binary-encounter-Bethe (BEB) theory on Hartree-Fock orbitals with an ωB97M-V threshold gives gaseous NbCl4(OtBu) (name: (tert-butoxo)tetrachloroniobium) (remark: not checked against measurements) a σ_max (total electron-impact ionization) of 26.5 Å² and an electron impact energy at maximum σ_ion of 76 eV. binary-encounter-Bethe (BEB) theory on G0W0 levels//ωB97X-D3(BJ) predicts that gaseous GeMe3(O2CH) (name: (formato)trimethylgermane) (remark: this method missed its lab check) has a σ_max (total electron-impact ionization) of 17.9 Å². binary-encounter-Bethe (BEB) theory on G0W0 levels//ωB97X-D3(BJ) predicts that gaseous YCl3(thf) (name: trichloro(tetrahydrofuran)yttrium) (remark: not checked against measurements) has a σ_max (total electron-impact ionization) of 26.7 Å² and an electron impact energy at maximum σ_ion of 72 eV. binary-encounter-Bethe (BEB) theory on Hartree-Fock orbitals with an ωB97M-V threshold gives gaseous GaMe(OSiH3) (name: methyl(siloxo)gallium) (remark: this method missed its lab check) a σ_max (total electron-impact ionization) of 11.2 Å². binary-encounter-Bethe (BEB) theory on Hartree-Fock orbitals with an ωB97M-V threshold gives gaseous GeF2(OH) (name: difluoro(hydroxo)germanium) (remark: this method missed its lab check) a σ_max (total electron-impact ionization) of 6.05 Å². binary-encounter-Bethe (BEB) theory on G0W0 levels//ωB97X-D3(BJ) predicts that gaseous La(NH2)(OEt)2 (name: amidodiethoxolanthanum) (remark: not checked against measurements) has a σ_max (total electron-impact ionization) of 25.3 Å² and an electron impact energy at maximum σ_ion of 75 eV. binary-encounter-Bethe (BEB) theory on Hartree-Fock orbitals with an ωB97M-V threshold gives gaseous SnEt2 (name: diethyltin) (remark: this method missed its lab check) a σ_max (total electron-impact ionization) of 16.0 Å². binary-encounter-Bethe (BEB) theory on G0W0 levels//ωB97X-D3(BJ) gives gaseous SbS (name: antimony monosulfide) (remark: this method missed its lab check) a σ_max (total electron-impact ionization) of 9.49 Å². binary-encounter-Bethe (BEB) theory on G0W0 levels//ωB97X-D3(BJ) predicts that gaseous SbH3 (name: antimony trihydride) (remark: this method missed its lab check) has a σ_max (total electron-impact ionization) of 6.34 Å². binary-encounter-Bethe (BEB) theory on Hartree-Fock orbitals with an ωB97M-V threshold predicts that gaseous Nb(iPr)F4 (name: tetrafluoro(isopropyl)niobium) (remark: not checked against measurements) has a σ_max (total electron-impact ionization) of 14.2 Å² and an electron impact energy at maximum σ_ion of 99 eV. binary-encounter-Bethe (BEB) theory on G0W0 levels//ωB97X-D3(BJ) predicts that gaseous Ti(CF3)4 (name: tetrakis(trifluoromethyl)titanium) (remark: not checked against measurements) has a σ_max (total electron-impact ionization) of 23.0 Å² and an electron impact energy at maximum σ_ion of 116 eV. binary-encounter-Bethe (BEB) theory on Hartree-Fock orbitals with an ωB97M-V threshold gives gaseous SnMe3(SMe) (name: (methanethiolato)trimethyltin) (remark: this method missed its lab check) a σ_max (total electron-impact ionization) of 19.6 Å². binary-encounter-Bethe (BEB) theory on Hartree-Fock orbitals with an ωB97M-V threshold predicts that gaseous P(NEt2)2(OH) (name: bis(diethylamino)(hydroxy)phosphine) (remark: this method missed its lab check) has a σ_max (total electron-impact ionization) of 30.4 Å². binary-encounter-Bethe (BEB) theory on G0W0 levels//ωB97X-D3(BJ) predicts that gaseous BEtCl (name: chloro(ethyl)boron) (remark: this method missed its lab check) has a σ_max (total electron-impact ionization) of 11.4 Å². binary-encounter-Bethe (BEB) theory on Hartree-Fock orbitals with an ωB97M-V threshold predicts that gaseous SbOF (name: fluorooxoantimony) (remark: this method missed its lab check) has a σ_max (total electron-impact ionization) of 6.11 Å². binary-encounter-Bethe (BEB) theory on G0W0 levels//ωB97X-D3(BJ) predicts that gaseous IrO2(OH)2 (name: dihydroxodioxoiridium) (remark: not checked against measurements) has a σ_max (total electron-impact ionization) of 12.2 Å² and an electron impact energy at maximum σ_ion of 93 eV. binary-encounter-Bethe (BEB) theory on Hartree-Fock orbitals with an ωB97M-V threshold predicts that gaseous AlH(NMe2)2 (name: bis(dimethylamido)hydridoaluminium) (remark: this method missed its lab check) has a σ_max (total electron-impact ionization) of 18.7 Å². binary-encounter-Bethe (BEB) theory on G0W0 levels//ωB97X-D3(BJ) predicts that gaseous SiHMeCl (name: chlorohydrido(methyl)silicon) (remark: this method missed its lab check) has a σ_max (total electron-impact ionization) of 10.5 Å². binary-encounter-Bethe (BEB) theory on Hartree-Fock orbitals with an ωB97M-V threshold predicts that gaseous Y(allyl)3 (name: tris(allyl)yttrium) (remark: not checked against measurements) has a σ_max (total electron-impact ionization) of 26.9 Å² and an electron impact energy at maximum σ_ion of 71 eV. binary-encounter-Bethe (BEB) theory on G0W0 levels//ωB97X-D3(BJ) predicts that gaseous SnCl3(acac) (name: (acetylacetonato)trichlorotin) (remark: this method missed its lab check) has a σ_max (total electron-impact ionization) of 28.6 Å². binary-encounter-Bethe (BEB) theory on G0W0 levels//ωB97X-D3(BJ) gives gaseous FeH2(CO)2 (name: dicarbonyldihydridoiron) (remark: not checked against measurements) a σ_max (total electron-impact ionization) of 10.8 Å² and an electron impact energy at maximum σ_ion of 91 eV. binary-encounter-Bethe (BEB) theory on Hartree-Fock orbitals with an ωB97M-V threshold gives gaseous Ti(tBu)(OMe)3 (name: (tert-butyl)trimethoxotitanium) (remark: not checked against measurements) a σ_max (total electron-impact ionization) of 26.7 Å² and an electron impact energy at maximum σ_ion of 81 eV. binary-encounter-Bethe (BEB) theory on Hartree-Fock orbitals with an ωB97M-V threshold gives gaseous Zr(vinyl)(NMe2)3 (name: tris(dimethylamido)(vinyl)zirconium) (remark: not checked against measurements) a σ_max (total electron-impact ionization) of 33.0 Å² and an electron impact energy at maximum σ_ion of 74 eV. binary-encounter-Bethe (BEB) theory on Hartree-Fock orbitals with an ωB97M-V threshold gives gaseous SiBr(OMe) (name: bromo(methoxo)silicon) (remark: this method missed its lab check) a σ_max (total electron-impact ionization) of 11.2 Å².